According to r2SCAN on HSE06 geometries, an O vacancy defect next to an O vacancy defect in A-type lanthanum oxide (charge +1, spin 1/2, on the O site with 6 La at a mean 2.73 Å and the O site with 4 La at a mean 2.39 Å, about Cs symmetry, nucleus: La with 5 O at 2.32 to 2.77 Å, 4.09 Å from the atom with the most spin, mean of 2 alike) (remark: hardly checked against measurements for such a metal; the orbital term is left out, and may be large; the isotropic part lacks core polarization) has an isotropic ¹³⁹La hyperfine coupling a of -48.9 MHz and an axial ¹³⁹La hyperfine coupling b (A∥ = a + 2b) of 23.7 MHz. According to B3LYP-D4/C-PCM, the first intermediate formed when water, aided by H$_{3}$PO$_{4}$, cleaves the Si-N bond of the silicon nitride model cluster Si(NHSiH$_{3}$)$_{2}$F-NHSiH$_{3}$ in aqueous solution (3 further explicit waters, etchant at 1 mol/L, associative path; at this point: adduct) has a Si-N distance (bond to the leaving group) of 1.762 Å, a Si-O distance (new bond) of 1.908 Å and an angle between the new bond and the bond to the leaving group of 87 degrees. According to BEEF-vdW on rescaled rev-vdW-DF2 geometries, inward diffusion of B at the Al-terminated θ-CuAl2(001) surface (1.4 B atoms/nm², from its most stable site up to 2.15 Å deep to that 2.15 to 4.3 Å deep) (remark: not checked against measurements) has an overall barrier (without zero-point energy) of 0.34 eV. At the r2SCAN+rVV10 on rescaled rev-vdW-DF2 geometries level, one hafnium atom incorporated on the aluminum sublattice in the outermost plane of the aluminum-terminated (110) face of Al$_{3}$Ti (remark: the same calculation in rev-vdW-DF2 missed its lab check on pure metals) shows a substitution energy (Hf taken from solid Hf, Al returned to solid Al) of 1.39 eV and a segregation energy (from the like site 5.4 Å deep, negative if this site is favored) of 0.13 eV. At the harmonic transition-state theory on RPBE//rev-vdW-DF2 level, direct dissociation of CO* to adsorbed C and adsorbed O over Mo(321) shows a log10 of the forward rate constant in s⁻¹ (200 °C) of 6.2, a log10 of the forward rate constant in s⁻¹ (300 °C) of 7.3, a log10 of the forward rate constant in s⁻¹ (400 °C) of 8.1, a log10 of the backward rate constant in s⁻¹ (300 °C, per site at unit coverages) of -2.8 and a log10 of the reaction probability per collision from the gas (300 °C) of 0.0. At the ωB97X-D3(BJ) level, the gas-phase adduct of ZrF$_{4}$ with HCOOH preceding protonolysis to Zr(HCOO)F$_{3}$ and HF (singlet spin state) shows a H-F distance (bond that the reaction forms) of 1.64 Å and a H-F Mayer bond order (bond that the reaction forms) of 0.10. According to PBE0-D3(BJ)/SMD//B3LYP-D4, the aqueous cleavage of the Si-O bond of SiF3-OSi(OH)3 (a cluster model of SiO2) by HF with acetic acid (3 further explicit waters, etchant at 1 mol/L, its parts already together, associative path) (remark: this method missed its lab check) has a Gibbs energy of the third intermediate relative to the separated reactants (adduct, 25 °C) of 11.8 kJ/mol, a Gibbs energy of the fourth transition state relative to the separated reactants (Si-O breaks, 25 °C) of 19.5 kJ/mol and a Gibbs energy of the product complex relative to the separated reactants (25 °C) of 8.9 kJ/mol. At the DFT (r2SCAN) level, a twin boundary on the (11$\bar{2}$5) plane of WC-type MoP (remark: not checked against measurements) shows a grain boundary energy of 2.086 J/m² and an excess volume per area of 0.41 Å. At the LAK + Landauer transport level, the Σ11 (77-1)/(-5-57)[1-10] asymmetric tilt grain boundary in fcc Rh (remark: the same calculation in r2SCAN missed its lab check) shows a specific resistance of 0.358 fΩ m², a mean electron reflection probability (incident from the (77-1) grain) of 46.1 %, a mean electron reflection probability (incident from the (-5-57) grain) of 44.2 % and a Landauer conductance per area of 1.262 ×10¹⁵ S/m². According to DD-PBE0 on HSE06 geometries, an O vacancy defect next to an O vacancy defect in o-hafnium oxide (No. 29) (charge +1, spin 1/2, on the O site with 3 Hf at a mean 2.10 Å and the O site with 4 Hf at a mean 2.18 Å, about C1 symmetry, nucleus: Hf with 6 O at 2.03 to 2.20 Å, 5.12 Å from the atom with the most spin) (remark: the electron may be partly the host's own) has a net spin on the atom (in its Voronoi cell) of 0.028 electrons. According to optB88-vdW//r2SCAN+rVV10, bis(cyclopentadienyl)ruthenium adsorbed on a full inhibitor layer of (dimethylamino)trimethylsilane (bound by SiMe3(NMe2) → SiC5H14N* + ½ H2; 1.9 per nm²), less one molecule per cell, on bare (0001) face of ruthenium (cell footprint 1.57 nm²) (remark: not checked against measurements) has a molecular adsorption energy (negative if bound) of -0.81 eV. According to transition-state theory with Eckart tunneling on ωB97M-V//ωB97X-D3(BJ), the gas-phase reaction Ru(tmm)(CO)2 + Si(OH)(NH2)3 → RuH(OSi(NH2)3)(tmm)(CO)2 (second reactant: a molecular model of a silanol on nitride; surface modeled: silicon nitride; tmm: trimethylenemethane) (remark: not checked against measurements; in ωB97M-V at 300 °C it's limited by the product's own Gibbs energy, so only an upper bound; the pair has a much lower bound form, so the molecule may stay on the site instead; the new group bends back onto the metal, which a surface may not allow; a species has a lower, rearranged form; needs a change of spin, so may be far slower; a species is a high-lying triplet, not what would really form) has a log10 of the reaction probability per collision (100 °C, singlet path, high-pressure limit) of -20.2, a log10 of the reaction probability per collision (200 °C, singlet path, high-pressure limit) of -17.1, a log10 of the reaction probability per collision (300 °C, singlet path, high-pressure limit) of -15.1 and a log10 of the reaction probability per collision (400 °C, singlet path, high-pressure limit) of -13.8. At the r2SCAN+rVV10 level, one In atom on free-standing monolayer 1T-HfS2 with two S vacancies, one in each face and as close as they can be (at the transition state for passing through) (remark: the spin state depends on the k-mesh) shows a Hirshfeld moment of In of 0.37 μB and a net spin moment of 3 μB. At the transition-state theory on HSE06-D3(BJ)//r2SCAN+rVV10 with a CCSD(T) cluster correction level, the reaction SiH4(g) → SiH3* + H* (dissociative adsorption) at two bonded surface atoms (bare Si and bare Si) on otherwise H-covered Si(110) (1.25 nm² cell) (remark: r2SCAN+rVV10 missed its lab check on barriers) shows a log10 of the rate of crossing the barrier in s⁻¹ (from the gas at 1 Torr, per free site, 400 °C) of 0.9, a log10 of the rate of crossing the barrier in s⁻¹ (from the gas at 1 Torr, per free site, 600 °C) of 1.3, a log10 of the rate of crossing the barrier in s⁻¹ (from the gas at 1 Torr, per free site, 800 °C) of 1.6, a log10 of the rate of crossing the barrier in s⁻¹ (from the gas at 1 Torr, per free site, 1000 °C) of 1.9, a log10 of the rate constant of crossing the barrier in s⁻¹ (from the adsorbed state, 400 °C) of 8.5 and a log10 of the rate constant of crossing the barrier in s⁻¹ (from the adsorbed state, 600 °C) of 9.3. At the r2SCAN + Boltzmann transport with a constant relaxation time level, intermetallic Zr$_{2}$Al$_{3}$ (No. 43) (r2SCAN-relaxed structure, c < a < b) (remark: this method missed its lab check on Hall coefficients for a constant mean free path; so anisotropic that a polycrystal's value can lie far from the mean) shows an ordinary weak-field Hall coefficient at 295 K (negative if electron-like) (field along a) of 3.77 ×10⁻¹⁰ m³/C, an ordinary weak-field Hall coefficient at 295 K (negative if electron-like) (field along b) of 3.10 ×10⁻¹⁰ m³/C, an ordinary weak-field Hall coefficient at 295 K (negative if electron-like) (field along c) of 5.18 ×10⁻¹⁰ m³/C and an ordinary weak-field Hall coefficient at 295 K (negative if electron-like) (averaged over directions) of 4.02 ×10⁻¹⁰ m³/C. According to RPBE//rev-vdW-DF2, the elementary step CH$_{3}$NH$_{2}$* + * → CH$_{3}$* + NH$_{2}$* on tetragonal WSi$_{2}$(112) with Si termination has an activation barrier from the adsorbed reactant of 1.66 eV and an energy of the transition state relative to the gas-phase reactant of 0.91 eV.